Computed values

Ru15RhSi16 [Fm-3m]
functional: r²SCAN
average volume per atom: 12.4 Å³/atom

CuTcO4 [Fd-3m]
functional: r2SCAN+U
incompressibility: 82 GPa

orthorhombic nitronium hexafluoroantimonate [Cmmm]
functional: r2SCAN+rVV10
volumetric mass density: 3.62 g/cm³
energy above the lowest-energy combination of other phases: -78 meV/atom
E_coh: 3.62 eV/atom

orthorhombic Bi4Se3S3 [Pmc21]
functional: r2SCAN+rVV10
formation energy from the elements: -0.43 eV/atom

hexagonal Hf2Sn2C [P63/mmc]
functional: r²SCAN
net magnetic moment μ: 0.00 μB/atom

thulium aluminum garnet (Tm3Al5O12), H interstitial
functional: r2SCAN, against HSE06's band edges
remark: 4f levels left out
donor level below the CBM: 2.15 eV
acceptor transition level relative to the valence band maximum: 4.42 eV
depth ΔE of the deepest defect level from the closer of E_c and E_v: 2.15 eV
formation energy of H_i⁺ at the VBM relative to H2 gas: -1.94 eV

tetragonal Mo2RuB2 [P4/mbm]
functional: LDA
average volume per atom: 10.7 Å³/atom

hexagonal Ti3V2Si3 [P63/mcm]
functional: r²SCAN
formation energy from the elements: -0.80 eV/atom